First-principles data

Crystal & Symmetry & Functional & Result \\
\hline
Ta6W7InSb2 & P4/mmm & r²SCAN & ρ 15.20 g/cm^3; cohesive energy 7.00 eV per atom; density of states at the Fermi level 0.449 per eV per atom \\
CaMgCd2S4 & Pc & r²SCAN+rVV10 & ρ 3.38 g/cm^3; energy relative to the most stable decomposition products 107 meV atom⁻¹; cohesive energy 3.71 eV per atom \\
Sr2MgWO6 & I4/m & r²SCAN & ρ 6.44 g/cm^3; energy relative to the most stable decomposition products -55 meV atom⁻¹; cohesive energy 6.05 eV per atom \\
K2SbOF5 & P31 & r²SCAN+rVV10 & ρ 3.83 g/cm^3; cohesive energy 4.00 eV per atom \\